Formula  Symmetry  Functional  Remark  ω_max(Γ) [cm^-1]
YScInN3  Imm2  r2SCAN+D3(BJ)-ATM  without LO-TO splitting  549
beta-Sn3N4  P63/m  PET-MAD-S 1.6 (machine-learned potential)  without LO-TO splitting  755
AsNi₂P  No. 187  PET-OMat-S (machine-learned potential)  without LO-TO splitting  301
Al₄Ni₃  No. 12  MEAM (force field)  doubtful: it relaxed to a cell whose proportions differ from the given one's by over 8%; without LO-TO splitting  399
Ge₂NiPd₂Ru  No. 115  GGA-PBEsol  without LO-TO splitting  286
MnFeNi  Pmmm  MACE-MPA-0 (machine-learned potential)  without LO-TO splitting  244
C₃NbTa₂  No. 139  PET-OMAD-S (machine-learned potential)  without LO-TO splitting  636
Cd₂Se₃TeZn₂  No. 8  Stillinger-Weber (force field)  without LO-TO splitting  307